Simulation summary

Crystal; System; Functional; Remark; Result
clean TiN(100) surface; "surface N atom (bonded to 5 Ti, and to Si of the adsorbate; 0.2 Å above the adsorbate-free surface's top heavy atom) beside the adsorbed product of the step Si2H6 → SiH3* + SiH3*, coverage = 0.86/nm2"; r2SCAN on r2SCAN+rVV10 geometries; the product may have lower forms; "ground-state QTAIM charge of N -2.11 e; Bader charge of N with the core hole (hole charge included) -1.68 e"
the gas-phase dissociative electron attachment e⁻ + ScH(OiPr)2 → Sc(OiPr)2 + H⁻; -; PBE0-D3(BJ)//ωB97X-D3(BJ); not checked against measurements; thermochemical threshold at 0 K 2.32 eV
H2O* dissociation to OH* + H* on Br/Mo(321) with 7.2 Br atoms/nm²; periodic surface cell of 1.11 square nanometres; rev-vdW-DF2; not checked against measurements; reaction energy at infinite separation of the adsorbed species -1.24 eV
clean m-HfO2(-111); "Cl atom (in Cl3Ge; bonded to Ge, and to Hf of the surface; one of 2 alike) of reacted GeCl4 (split into Cl3Ge (on Hf and O) and Cl (on Hf)), coverage = 0.76/nm2"; PBEsol ΔSCF on r2SCAN+rVV10 geometries; "not checked against measurements; other products may be lower"; Cl 2p3/2 core-electron binding energy shift (ΔCEBE) relative to Cl bound to Ge in an isolated GeCl4 molecule -0.99 eV